Simulation summary

1. Ag1 Cu1 Mg1 Sn1 Te4 in I-4: MACE-MPA-0 (machine-learned potential) min. optical phonon freq. at Γ (imag. as negative) 38.62 cm^-1